DFT results

[PBEsol] GdCu2In, (110)-oriented slab, about 9 Å thick, with Hf for the outermost Gd: vacuum work function = 4.43 eV
[vdW-DF2] InBNP(010) surface [Cm, no. 8], 4.5 Å film: E_vac − E_CBM = 4.82 eV